Simulation summary

HSEsol run on orthorhombic AlGa3P3N (Pmm2, No. 25) finished: computed minimum vertical band gap = 0.702 eV
BEEF-vdW run on orthorhombic Sr3BaSbBr5 (Imm2, No. 44), (010) biaxial strain, ε = -2.4% finished: volume per atom = 38.2 Å³ per atom
HSE run on beta-strontium cyanamide finished: computed VBM–CBM gap = 4.37 eV
r²SCAN run on tetragonal PtW (P4/nmm, No. 129) finished: in-plane ρλ product = 7.455 10⁻¹⁶ Ω m², ρλ figure of merit for c-axis transport = 21.90 10⁻¹⁶ Ω m²
SevenNet-l3i5 (machine-learned potential) run on tetragonal Fe2C (diiron carbide) (I4/mcm, No. 140) finished: volume per atom = 8.7 Å³ per atom
GGA-PBEsol run on orthorhombic Fe2RuIrSr2Si4 (C222, No. 21) finished: magnetic moment = 0.04 μB/atom
HSE06+D3 run on hexagonal BiSeCl (bismuth selenochloride) (P6_3mc, No. 186) finished: lowest optical phonon frequency at Γ (imaginary shown as negative) = 13.15 cm-1
LDA run on orthorhombic RuNiSrSiGe (C222_1, No. 20) (remark: doubtful: it includes the strain energy of another functional's geometry) finished: formation energy from the elements = -0.60 eV/atom